α-cristobalite SiO2(101) with 4.9 single silanols per nm², band of the Ta-O stretch of OH bonded to Ta (one mode per cell) at the reacting site after the step Ta-O-H* + HfCl4 → Ta-O-HfCl3* + HCl (earlier: TaCl5 binds at O-H and loses Cl as HCl, then H2O replaces the grafted group's Cl with OH, releasing HCl (four times)), 1.6 nm² cell by r²SCAN+rVV10 (remark: the product may have lower forms; less sure, as it couples to atoms that were held) => share of the named motion in the band 72 %